DFT results

Crystal, Symmetry, System, Method, Remark, Result
a-HfO2 (6.7 OH/nm²), -, "reaction O-H* + HfCp(NMe2)3 → O-Hf(NMe2)3* + CpH (HfCp(NMe2)3 = (cyclopentadienyl)tris(dimethylamido)hafnium), surface cell area 1.19 nm²", r²SCAN+rVV10, crowded by its periodic images; one patch of a glass that a learned potential made; other bonds change too, H-C distance at the transition state (a bond that the reaction forms) 1.30 Å; Hf-O distance at the transition state (a bond that the reaction forms) 1.91 Å; O-H distance at the transition state (a bond that the reaction breaks) 1.34 Å; lower bound on the transition state's imaginary frequency 703 cm-1
"thermal ALD, film: TaSi2, starting surface: TaSi2(10-12), Si-terminated, pulse sequence: Ta(CH3)3Cl2, SiH3CH3", -, "doses: 10 Pa for 2 s then 100 Pa for 10 s, with 5 s purges", a mean-field microkinetic model on r²SCAN+rVV10//rev-vdW-DF2 (worse than guessing on published processes), "this model missed its lab check; the model has no sink for the precursor's carbon, so any that stays limits growth; saturation is unsure, as dense layers rebuild the surface; no growth of TaSi2, with solid SiC favoured; that may be false, as this functional puts deposition too far uphill", net Si growth per cycle (400 °C) 0.00 atoms/nm²; net Ta growth per cycle (400 °C) 0.00 atoms/nm²
4H-SiC, -, "F atom occupying a C lattice site (F_C), 4H polytype, hexagonal (h) C site, neutral, 1 unpaired electron, F relaxed off the site, 1e20 defects/cm³, averaged over directions", PBEsol (partly with r²SCAN force constants) + T-matrix and Boltzmann transport, "the same calculation in r2SCAN missed its lab check; leaves out scattering by the defect's spin or reorientation; may not be converged in the phonon mesh; from a small supercell, whose images affect the defect strongly; rough, as an atom is too loosely held to be harmonic", lattice thermal conductivity at 300 K (free paths limited by boundaries to 20 nm) 23.1 W/(m K); lattice thermal conductivity at 300 K (free paths limited by boundaries to 100 nm) 44.1 W/(m K); lattice thermal conductivity at 300 K (free paths limited by boundaries to 1000 nm) 65.9 W/(m K)
alpha-Al2O3, "R-3c, #167", "Ir atom occupying an Al lattice site (Ir_Al), with 1 × 10²⁰ cm⁻³ of charge-neutral defects", HSE06 (partly with r²SCAN force constants) + T-matrix and Boltzmann transport, the same calculation in r2SCAN missed its lab check, mean phonon-defect scattering rate (2 THz) 4.1 ns⁻¹; mean phonon-defect scattering rate (3 THz) 34 ns⁻¹; mean phonon-defect scattering rate (4 THz) 220 ns⁻¹; mean phonon-defect scattering rate (6 THz) 200 ns⁻¹; mean phonon-defect scattering rate (8 THz) 120 ns⁻¹; mean phonon-defect scattering rate (12 THz) 110 ns⁻¹
α-quartz SiO2(0001) with 9.7 geminal silanols per nm², -, "ordered monolayer of the aminosilane C6H17NSi (O-H* + R-SiMe2(NMe2) → O-SiMe2R* + HNMe2, R = ethyl), 1.95 molecules per nm², 2 per cell", r²SCAN+rVV10 on rev-vdW-DF2 geometries, this kind of calculation missed its lab check; such changes were mostly too negative, "change in work function on coating (the step in the vacuum level, with no band bending) -0.97 eV"
MgO in the rock-salt structure with Be occupying 1 of the 16 Mg sites in the cell, -, "epitaxial (001) film, 0% in-plane biaxial strain, R3m symmetry, axes apc ≤ bpc", PBEsol, the same calculation in r2SCAN+rVV10 missed its lab check; r2SCAN+rVV10 missed a lab check of how strain shifts anatase's soft mode, soft-mode frequency along a 374 cm-1; soft-mode frequency along b 374 cm-1; soft-mode frequency along c 374 cm-1; soft-mode share of the ionic permittivity along a 0.13; soft-mode share of the ionic permittivity along b 0.13; soft-mode share of the ionic permittivity along c 0.13
bare Si(001)-2×1 surface, -, "reaction Si2H6(g) → Si2H5* + H* (dissociative adsorption) at facing atoms of two dimer rows (bare Si and bare Si), 2.36 nm² supercell", r²SCAN+rVV10, "this method missed its lab check on barriers; a state with two lone dangling bonds may have a lower, spin-polarized form; the saddle may be that of another motion", activation barrier (from the adsorbed state) 0.02 eV; transition-state energy (relative to the separated reactants) -0.61 eV; reverse barrier 1.75 eV; overall barrier (largest rise from any state to a later one) 0.02 eV
amorphous oxide of In and Ga in the atomic ratio 1:2, -, "O atom (bonded to 3 Ga; 2.53 Å from the defect) at interstitial H (charge +1; as a hydroxyl; nearest metals Ga at 2.5 Å, Ga at 2.5 Å, Ga at 2.7 Å, Ga at 3.3 Å and Ga at 3.5 Å)", LAK on r²SCAN geometries, such values missed their lab check; a learned potential made the glass, quadrupole coupling C_Q of ¹⁷O 5.59 MHz
a-TiO2 (4.1 OH/nm²), -, "reaction O-H* + MoF6 → O-MoF5* + HF (with that O pulled off the surface in the product's settled form), surface cell area 1.46 nm², p = 10 Pa", transition-state theory on HSE06-D3(BJ)//r²SCAN+rVV10, r2SCAN+rVV10 missed its lab check on sticking probabilities; a higher saddle may lie on the way; an unconfirmed saddle; one patch of a glass that a learned potential made; with estimated vibrations, Arrhenius activation energy of the reaction from the adsorbed state (250 °C) 0.58 eV; log10 of the rate constant of the reaction from the adsorbed state in s⁻¹ (250 °C) 8.6; log10 of the reverse rate constant in s⁻¹ (250 °C) 10.6; log10 of the reaction probability per collision (250 °C) -2.5
bare β-Si3N4 (0001) surface, -, "Ru atom (bonded to H and 9 C, and to Si of the surface) of intact adsorbed RuCp2, adsorbed at a surface density of 0.67 × 10¹⁴ per cm²", r²SCAN ΔSCF on r²SCAN+rVV10 geometries, "its lab check passed, but had no case like this; the surface is metastable, as it has a lower form; partly dissociated, with a bond stretched by over 18%; its calibration, in a metal, may not carry over; less sure, as electrons probably drifted into a level that the hole pulls down; less sure for a transition metal in a compound", "core-level Ru 3d5/2 binding energy (from the vacuum level of the adsorbate-free surface, calibrated to one measured line) 287.44 eV"
a-InGaZnO (In:Ga:Zn = 2:3:1), -, "O atom (bonded to 2 Ga and 1 Zn; 2.31 Å from the defect) at an O vacancy (charge 0; the missing O was bonded to 1 In and 3 Ga; nearest metals In at 1.8 Å, Ga at 2.0 Å, Ga at 2.3 Å, Ga at 2.3 Å and Zn at 3.5 Å)", r2SCAN, such values missed their lab check; a learned potential made the glass, quadrupole coupling C_Q of ¹⁷O 5.29 MHz; field-gradient asymmetry η 0.62
C interstitial near the SiO2/4H-SiC(1-100) interface, -, "at a depth of 5.7 Å in amorphous SiO2 from interface 1, first shell of 1 O + 1 Si for defect charge +2 and 1 O + 2 Si for -2", HSE06, one site in one model; includes a wider rearrangement of the stack; this method missed its lab check; includes rebonding, mass-weighted displacement ΔQ between the charge states (+2/0) 21.4 amu^½ Å
amorphous In-Ga-Zn oxide (In:Ga:Zn = 1:3:6), -, "O atom (neighbours Zn at 1.96 Å (which has 4 O), In at 2.05 Å (5 O), Zn at 2.09 Å (5 O), Zn at 2.27 Å (4 O); 2.55 Å from the defect) at interstitial H (charge -1; as H on metal; nearest metals Zn at 1.6 Å, Zn at 1.7 Å, Ga at 2.3 Å, Zn at 2.8 Å and In at 3.1 Å)", LAK ΔSCF on r²SCAN geometries, "not checked against measurements; a learned potential made the glass; usually not the lowest form at this charge; without the cell's charged background, about 0.2 eV higher per unit of positive charge", core-level O 1s binding-energy shift (relative to its element's mean in the defect-free film) -0.34 eV
free-standing (010) slab of nonpolar orthorhombic (Pbcn) ZrO2 with 8 cation layers, -, "bare slab, Miller indices for a 5.0 × 5.6 × 5.2 Å cell", r²SCAN+rVV10, "not checked against measurements; the Pbcn crystal isn't quite a minimum; the film left that phase as it relaxed, and what it became depends on the search", excess stress per face along the cell's 5.03 Å edge (positive if tensile) 0.84 N/m; excess stress per face perpendicular to the cell's 5.03 Å edge (positive if tensile) 7.15 N/m; magnitude of the shear excess stress per face along the cell's 5.03 Å edge 5.53 N/m
low-density a-InGaZnO4 (ρ = 5.53 g/cm³), -, "O atom (bonded to 2 In and 2 Ga; 3.17 Å from the defect) at an O vacancy (charge 0; the missing O was bonded to 2 In and 1 Zn; nearest metals In at 1.6 Å, In at 1.9 Å, Zn at 3.4 Å, Zn at 3.4 Å and Zn at 3.5 Å)", r2SCAN, not checked against measurements; a learned potential made the glass; with the core hole its sign may differ, initial-state O 1s binding-energy shift (relative to its element's mean in the defect-free film) 0.14 eV; initial-state O 1s binding-energy shift (relative to the same atom without the defect) 0.17 eV
"Ru(0001), with a quarter layer of O in hcp hollows (2×2)", -, "Ti atom (bonded to 4 N, and to O of the surface) of intact adsorbed Ti(NMe2)4, coverage 0.99 per nm²", r²SCAN on r²SCAN+rVV10 geometries, -, "Bader charge of Ti (ground state) 2.07 e; Bader charge of Ti (with the core hole, counting its charge) 1.72 e; adsorbate's gain of Bader electrons with the core hole (which overstates the charge transfer) 1.03"